Computed values

N-decorated regular Si-Si bond near the SiO2/Si(001) interface, in the amorphous SiO2, 0.2 Å away from interface 2 | HSE06 hybrid DFT (remark: one site in one model; this method missed its lab check) | isotropic Si-29 hyperfine coupling constant of the atom with the largest spin density, charge state 0 -295.2 MHz
C vacancy near the SiO2 interface on both polar faces of 4H-SiC (model 3), 3.2 Å into 4H-SiC from interface 2 (C face, (000-1), 4H-SiC/SiO2), site bonded to 4 Si | HSE06 hybrid DFT (remark: one site in one model; this method missed its lab check) | isotropic Si-29 hyperfine coupling constant of the atom with the largest spin density, charge state +1 -119.3 MHz